[r2SCAN] added helium atom in amorphous Ta₃₆Si₁₄N₅₀, in one cell, at the most stable site, with nearby atoms N 2.31, Ta 2.34, N 2.35, N 2.44, N 2.45, Ta 2.73 Å away (remark: a most stable site has a host atom moved to another place, and a lower one may have been missed; a learned potential made the glass): atoms-in-molecules (AIM) net charge on the He atom = -0.05 e, approximate V̄_He per atom = 2.9 Å³, largest single-atom displacement in the host matrix (species: N) = 1.66 angstrom
[r2SCAN] gallium zinc oxide (amorphous, 1 Ga per 1 Zn), Ga atom (neighbours O at 1.83, 1.84, 1.86 and 1.95 Å; nearest metal Zn at 2.77 Å; 4.62 Å from the defect) at an O vacancy holding one H (charge 0; as H on metal; the missing O was bonded to 1 Ga and 2 Zn; nearest metals Ga at 1.7 Å, Zn at 2.0 Å, Zn at 2.1 Å, Ga at 2.9 Å and Zn at 3.3 Å) (remark: not checked against measurements; a learned potential made the glass; it may ionize in a larger cell; this method's Ga and In couplings were 30 to 70% too small in two measured radicals; the isotropic part lacks core polarization; this form is never the stable one in HSE06): A_iso(⁶⁹Ga) = 96.0 MHz, ⁶⁹Ga hyperfine tensor principal component with the smallest absolute value = 94.1 MHz, principal ⁶⁹Ga HFCC (middle in magnitude) = 94.4 MHz, ⁶⁹Ga hyperfine tensor eigenvalue of greatest magnitude = 99.4 MHz
[r2SCAN] Ni₃Si (trinickel silicide) (space group Pm-3m), I interstitial (Iᵢ), I takes a site of Si and pushes that atom out, under 1 bar each of HI and H2, if no compound forms (remark: not checked against measurements; the lowest interstitial has a host atom off its site, which may take a high barrier to reach; the whole cell distorts with the interstitial, so it may depend much on the cell's size; the small cell strains the interstitial, raising its energy): log10 of the equilibrium concentration of dissolved I in atoms per host atom at 100 °C = -112.5, log10 of the equilibrium concentration of dissolved I in atoms per host atom at 400 °C = -64.2, log10 of the equilibrium concentration of dissolved I in atoms per host atom at 800 °C = -41.7
[r²SCAN+rVV10//rev-vdW-DF2] the reaction MoH2Cp2* → MoH2(Cp)* + (Cp)* on Mo(110) precovered with 1.1 (Cp) per nm², 1.75 nm² cell (remark: the same calculation in rev-vdW-DF2 missed its lab check on clean surfaces' barriers; an adsorbate's ring lies on the surface, and has nearly left its metal; it may split as it lands): activation energy (Ea) relative to the adsorbed reactant state = 0.21 eV